First-principles data

formula	space group	functional	result
monoclinic HfZr₃S₈	C2/m	PBE	ρ_calc 4.797 g cm⁻³; average nearest-neighbor distance ⟨d_NN⟩ 2.610 Å; cell parameter a 15.12 Å; lattice constant b 4.345 Å; lattice constant c 7.570 Å; ∠(a, c) of the conventional cell 99.45 degrees
tetragonal CdZnO₂	P4̄m2	PBEsol	ρ_calc 6.329 g cm⁻³; average nearest-neighbor distance ⟨d_NN⟩ 2.030 Å; cell parameter a 3.355 Å; lattice constant c 4.891 Å; average Cd-site bond length (4 nearest neighbors) 2.180 Å